## Cd2Pb2STe3 in P3m1
DFT (LDA) results
volume: 35.6 Å3/atom

## AlSiS in #166, biaxially strained by +0.75% in the (0001) plane
DFT (LDA) results
volume: 21.1 Å3/atom

## SrRhSi in P4/nmm
DFT-PBEsol results
volume: 23.4 Å3/atom

## CsBiO2 in #15
DFT (r2SCAN) results
volume: 24.6 Å3/atom